DFT results

crystal  symmetry  case  functional  remark  result
α-Ga2O3  R-3c  N on O's site, charge -1, no free-carrier scattering, 1e20 defects/cm³, averaged over directions  PBEsol (partly with r2SCAN force constants) + T-matrix and Boltzmann transport  the same calculation in r2SCAN missed its lab check on dopants that give free carriers; the defect's scattering is probably a little low  LTC at 300 K with the defect modelled solely by changes in interatomic force constants 14.9 W/m·K
unpassivated, adsorbate-free Ge(001) surface, 2×1  -  reaction Sb (second layer) + Ge (top layer) → Sb (top layer) + Ge (second layer) (direct exchange between the top two layers; the two bonded atoms swap places directly, with no adatom or vacancy to help), 2.56 nm² cell  RPBE//r2SCAN+rVV10  not checked against measurements; a bare dimer is flat rather than buckled in some state; the reference surface relaxed to a lower form  energy of reaction -0.51 eV
a-InGaZnO4 obtained at a quenching rate of 3 K ps⁻¹  -  O atom (of a hydroxyl; neighbours Zn at 1.96 Å (which has 4 O), Zn at 2.01 Å (5 O); H at 0.968 Å; 0.97 Å from the defect) at an O vacancy holding two H (charge +2; as one H on metal and a hydroxyl; the missing O was bonded to 1 In, 1 Ga and 1 Zn; nearest metals In at 2.0 Å, Ga at 2.0 Å, Zn at 2.5 Å, Zn at 2.9 Å and Ga at 2.9 Å)  r2SCAN ΔSCF  a learned potential made the glass; without the cell's charged background, about 0.2 eV higher per unit of positive charge  O 1s BE shift vs. mean O BE of the defect-free film 1.13 eV
a free-standing (100) film of 6 cation layers cut from rutile (P42/mnm) TiO2  -  2×2 cell, with 2 × (O added as a peroxide) on each face per 54 Å² cell  r2SCAN+rVV10  not checked against measurements  average bond distance in metal layer 1 counting inward from the surface (mean of top and bottom) 1.947 Å; average bond distance in metal layer 2 counting inward from the surface (mean of top and bottom) 1.946 Å; average bond distance in metal layer 3 counting inward from the surface (mean of top and bottom) 1.950 Å